{"compound": "vacant O site near the junction of HfO₂ with the (001) surface of Si", "system": "6.5 Å into the amorphous HfO2 from interface 1, the upper (001) face of Si against HfO2, total charge 0, reaction: the O vacancy + H2 → 2 H on its cations", "method": "r2SCAN meta-GGA", "remark": "one path at one site in one model; the H2 is bound to the site; not checked against measurements", "ΔEFS vs. neutral site + H₂(g) [eV]": -1.31}
{"compound": "an O vacancy near the interface of amorphous Al2O3 on monolayer MoS2", "system": "3.7 Å into the amorphous Al2O3 from interface 1, total charge 0, reaction: the O vacancy + H2 → 2 H on its cations", "method": "RPBE", "remark": "one path at one site in one model; an end point may not be fully relaxed; may include a change elsewhere in the stack; not checked against measurements", "ΔEFS vs. neutral site + H₂(g) [eV]": 0.12}
{"compound": "V_O defect in the vicinity of the interface between Al₂O₃ and the In-terminated (001) surface of InP", "system": "0.1 Å into the amorphous Al2O3 from interface 1, the upper cation-terminated (001) face of InP against Al2O3, total charge 0, reaction: the O vacancy + H2 → 2 H on its cations", "method": "HISS", "remark": "one path at one site in one model; the products have a lower arrangement; not checked against measurements", "ΔEFS vs. neutral site + H₂(g) [eV]": 0.49}